Compound; Symmetry; Case; Functional; Remark; Maximum zone-center phonon frequency (no LO-TO splitting) [1/cm]
PdNiAs; P-62m; -; DFT-HSE06; without LO-TO splitting; 255
ZnH2CdO2Cl2; P3m1; -; DFT-r2SCAN; without LO-TO splitting; 3738
Al2Ga2S5Se; C2; -; DFT-r2SCAN; without LO-TO splitting; 395
KNa2SbSeS3; Cm; -; DFT-r2SCAN; without LO-TO splitting; 379
GaAl4AsSb4; R3m; biaxial ε∥ = +1.5%, (0001) plane; PET-MAD-S 1.6 (machine-learned potential); without LO-TO splitting; 354
Rb2H2Te; C2/c; biaxial ε∥ = +1.6%, (100) plane; DFT-PBEsol; without LO-TO splitting; 4056
CaO2; Pna2_1; under biaxial strain of -3% in the (001) plane, other dimensions fixed; r2SCAN+D3(BJ)-ATM; without LO-TO splitting; 919
LuAlNb2O8; Cm; lattice fixed to that of LuGaNb2O8; DFT-PBEsol; without LO-TO splitting; 878
LiCu3SSe; P3m1; -; PET-OMAD-S (machine-learned potential); without LO-TO splitting; 421
LiCuHfBr6; R3; -; HSE06+D3(BJ); without LO-TO splitting; 263
Na5BiF8; C2/m; lattice fixed to that of Ag5BiF8; DFT-PBEsol; without LO-TO splitting; 420
Li10N3Br; P-6m2; biaxial ε∥ = +1%, (0001) plane; DFT-PBEsol; without LO-TO splitting; 712
CoAsS4; C2/m; -; rVV10; without LO-TO splitting; 355
Hg2Zn3Se4Te; R3m; at 4 GPa; Stillinger-Weber (force field); without LO-TO splitting; 335
TiZn2Si; P4/mmm; -2% biaxial strain in the (001) plane; DFT-r2SCAN; without LO-TO splitting; 370
HgSb2Se2Cl2; C2/m; biaxial ε∥ = +0.8%, (001) plane; DFT-r2SCAN; without LO-TO splitting; 215
AgAu3Br3I; Cm; -; DFT-r2SCAN; without LO-TO splitting; 227
Hf2TiSiO8; I-4m2; at 3 GPa; DFT-r2SCAN; without LO-TO splitting; 987
Sc4Al3N7; R-3m; -; DFT-PBEsol; without LO-TO splitting; 739
W2B3; Imm2; -; HSE12s; without LO-TO splitting; 845
MoCo3Si4; R3; -; DFT-PBEsol; without LO-TO splitting; 452
ordered AlAs0.2Sb0.8; R3m; -; DFT-r2SCAN; without LO-TO splitting; 359
CuSnBiTe; R3m; -; DFT-PBEsol; without LO-TO splitting; 181
LiSrZnF6; P312; biaxial ε∥ = +0.75%, (0001) plane; DFT-r2SCAN; without LO-TO splitting; 463